With PBEsol ΔSCF on r2SCAN+rVV10 geometries, we obtain for a Hf atom (in C6H19HfN3; bonded to 3 N, and to 3 O of the surface) of reacted Hf(NMe2)4 (split into C6H19HfN3 (with H from the slab, on Hf and O) and C2H7N (with H from the slab, with no bond to the surface)) on ($\bar{1}$11)-oriented monoclinic HfO$_{2}$ with a hydroxylated surface holding 2.3 terminal OH, 2.3 bridged OH and 2.3 H$_{2}$O per square nanometre (θ = 0.76 nm⁻²) (remark: its lab check passed, but had no case like this; other products may be lower; less sure for a transition metal in a compound) a Hf 4f7/2 core-level shift with respect to the substrate line of -0.08 eV.